We ran HSE06+D3 on HfPbS3 (#62) and found that its formation enthalpy is -1.33 eV per atom.

We ran r2SCAN+rVV10 on Na8Au3 (R-3m) and found that its formation enthalpy is -0.14 eV per atom.